We ran optB88-vdW on GaIn3N2SbP (Cm, no. 8) and found that its density of states within about 0.2 eV of the Fermi energy is 0.117 states/eV per atom. We ran HSEsol on In3Y (I4/mmm, no. 139) and found that its density of states within about 0.2 eV of the Fermi energy is 0.441 states/eV per atom and its average band velocity magnitude at EF is 8.837 10⁵ m/s. We ran AM05 on Ag3NbMg2 (P4/mmm, no. 123) and found that its density of states within about 0.2 eV of the Fermi energy is 0.484 states/eV per atom. We ran rSCAN on SbGa3NAs3 (Pm, no. 6) and found that its density of states within about 0.2 eV of the Fermi energy is 0.109 states/eV per atom. We ran SCAN on ScAu2Sn (P4/mmm) and found that its density of states within about 0.2 eV of the Fermi energy is 0.473 states/eV per atom and its average band velocity magnitude at EF is 7.590 10⁵ m/s. When TaF4 (I4/mmm, no. 139) is calculated with vdW-DF3-opt1, the density of states within about 0.2 eV of the Fermi energy is 0.582 states/eV per atom. When CuNbTi2 (Fm-3m, no. 225) (cell parameters taken from Ti2NbPd) is calculated with HSE06, the density of states within about 0.2 eV of the Fermi energy is 0.814 states/eV per atom and the average band velocity magnitude at EF is 2.965 10⁵ m/s. When AlZnY4 (P4/mmm, no. 123) is calculated with PBEsol, the density of states within about 0.2 eV of the Fermi energy is 1.197 states/eV per atom, the Hill-averaged shear modulus GH is 31.69 GPa, the Young's modulus E in the Hill approximation is 79.24 GPa, the elastic constant C11 is 85.84 GPa, the elastic constant C12 is 28.86 GPa and the elastic constant C13 is 44.01 GPa. We ran LDA on MgYPdAg (F-43m) and found that its density of states within about 0.2 eV of the Fermi energy is 0.599 states/eV per atom and its average band velocity magnitude at EF is 6.324 10⁵ m/s. When PdBi2 (Fm-3m, no. 225) is calculated with optB88-vdW, the density of states within about 0.2 eV of the Fermi energy is 0.375 states/eV per atom and the average band velocity magnitude at EF is 8.282 10⁵ m/s. When NaCl-type GaTe (under +4.5% shear between [001] and [110]) is calculated with PBEsol, the density of states within about 0.2 eV of the Fermi energy is 0.400 states/eV per atom, the average band velocity magnitude at EF is 11.31 10⁵ m/s, the energy relative to the unstrained structure is 2.711 meV atom⁻¹ and the τ_shear is 0.939 GPa. We ran LDA on GeSi4C (Cm) and found that its density of states within about 0.2 eV of the Fermi energy is 0.068 states/eV per atom, its Hill-averaged shear modulus GH is 79.96 GPa, its Young's modulus E in the Hill approximation is 195.2 GPa, its νH is 0.221, its empirically estimated Vickers hardness is 12.07 GPa and its longitudinal sound velocity vl (polycrystalline) is 8.144 km/s. When Zr4AgGa (I422) (-0.8% uniaxial strain along [100]) is calculated with LDA, the density of states within about 0.2 eV of the Fermi energy is 1.160 states/eV per atom. When Ni3CoS4 (P-43m, no. 215) is calculated with WC, the density of states within about 0.2 eV of the Fermi energy is 0.846 states/eV per atom, the near-EF spin polarization is 13.25 % and the highest spin magnetic moment among all atomic sites is 0.829 Bohr magnetons. When TlNaTe2 (P-6m2, no. 187) is calculated with PBEsol, the density of states within about 0.2 eV of the Fermi energy is 0.194 states/eV per atom and the average band velocity magnitude at EF is 3.905 10⁵ m/s. We ran WC on AgGeP (R3m, no. 160) and found that its density of states within about 0.2 eV of the Fermi energy is 0.327 states/eV per atom and its average band velocity magnitude at EF is 6.405 10⁵ m/s. When TiFeNiAl (F-43m) (+1.5% biaxial strain in the (001) plane) is calculated with r²SCAN, the density of states within about 0.2 eV of the Fermi energy is 0.354 states/eV per atom, the average band velocity magnitude at EF is 3.651 10⁵ m/s, the near-EF spin polarization is 88.93 %, the highest spin magnetic moment among all atomic sites is 1.232 Bohr magnetons, the energy relative to the unstrained structure is 4.742 meV atom⁻¹ and the mean in-plane normal stress in the tension-positive convention is 4.146 GPa. When HfSb2 (P4/nmm, no. 129) (under +2.25% shear between [110] and [001]) is calculated with PBEsol, the density of states within about 0.2 eV of the Fermi energy is 0.367 states/eV per atom, the energy relative to the unstrained structure is 1.075 meV atom⁻¹ and the τ_shear is 0.631 GPa. When Sn4YSr (I-4m2, no. 119) is calculated with r²SCAN, the density of states within about 0.2 eV of the Fermi energy is 0.400 states/eV per atom. We ran LAK on HfNb3Sn2 (Amm2) and found that its density of states within about 0.2 eV of the Fermi energy is 0.635 states/eV per atom. We ran r²SCAN on Ni2LuMgP2 (P-3m1, no. 164) (cell parameters taken from MgLaNi2P2) and found that its density of states within about 0.2 eV of the Fermi energy is 0.593 states/eV per atom, its polarization-averaged intraband plasma energy is 3.950 eV, its basal-plane Drude plasma energy ħω_p is 4.350 eV, its bare c-axis plasma frequency ωp,c is 2.993 eV, its (ρλ)_avg over directions is 14.25 10⁻¹⁶ Ω m² and its basal-plane ρλ is 12.88 10⁻¹⁶ Ω m². We ran HSE06 on Bi2Pt2Pd (R-3m, no. 166) (under biaxial strain of -2% in the (0001) plane) and found that its density of states within about 0.2 eV of the Fermi energy is 0.342 states/eV per atom, its energy relative to the unstrained structure is 8.942 meV atom⁻¹ and its mean in-plane normal stress in the tension-positive convention is -3.537 GPa. When CuTa8 (I4/mmm, no. 139) is calculated with LDA (VWN), the density of states within about 0.2 eV of the Fermi energy is 0.947 states/eV per atom. We ran vdW-DF3-opt2 on MoNbV4 (F-43m) (remark: doubtful: the average over energy may be far from the value at the Fermi level itself, and can even change the other way) and found that its density of states within about 0.2 eV of the Fermi energy is 0.629 states/eV per atom.